Within rev-vdW-DF2 on r²SCAN+rVV10 geometries, one H2 molecule in hydrogenated amorphous carbon (a-C:H) with 36% H (modelled as C96H54) (at one cell's bottleneck, in a ring of 26 C atoms, centred 1.43 Å from the nearest atom of the undisturbed glass, closest contact H to H 1.68 Å) (remark: the same calculation in r2SCAN+rVV10 missed its lab check on average over such films; the glass is a bond-switching model) is found to have a barrier to permeation (highest point of the easiest path through the glass, relative to the free gas) of 0.81 eV and a barrier to diffusion (highest point of the easiest path through the glass, relative to the lowest site) of 0.97 eV.

One H2O molecule in amorphous Si28B6P4O75 (BPSG, 3 B : 2 P : 14 Si) was studied in r²SCAN+rVV10 (remark: not checked against measurements; the glass is a bond-switching model; in some cells a lower path may be missing), where its barrier to permeation (highest point of the easiest path through the glass, relative to the free gas, median over 5 cells) equals -0.01 eV, its barrier to permeation with zero-point energy (highest point of the easiest path through the glass, relative to the free gas, median over 5 cells) equals 0.09 eV, its barrier to diffusion (highest point of the easiest path through the glass, relative to the lowest site, median over 5 cells) equals 0.85 eV and its barrier to diffusion with zero-point energy (highest point of the easiest path through the glass, relative to the lowest site, median over 5 cells) equals 0.84 eV.

One NH3 molecule in densified amorphous SiO2 (at one cell's bottleneck, in a ring of 10 Si and 10 O atoms, centred 1.52 Å from the nearest atom of the undisturbed glass, closest contact H to O 1.79 Å) was studied in PBE0-D3(BJ) on r²SCAN+rVV10 geometries (remark: not checked against measurements; the glass is a bond-switching model; one of the path's saddles is unconfirmed, so the barrier may be too low; a lower path may be missing), where its barrier to permeation (highest point of the easiest path through the glass, relative to the free gas) equals 0.97 eV and its barrier to diffusion (highest point of the easiest path through the glass, relative to the lowest site) equals 1.75 eV.

One Ne atom in Si4O5N2 glass (at the migration bottleneck of one glass model, inside a ring with 7 Si, 3 N and 4 O members, centred 2.17 Å from the nearest atom before gas insertion, tightest contact 2.34 Å from guest Ne to host O) was studied in PBE0-D3(BJ) on r²SCAN+rVV10 geometries (remark: not checked against measurements; a learned potential made the glass; the top is approximate, as no saddle converged), where its barrier to permeation (highest point of the easiest path through the glass, relative to the free gas) equals 0.91 eV and its barrier to diffusion (highest point of the easiest path through the glass, relative to the lowest site) equals 0.95 eV.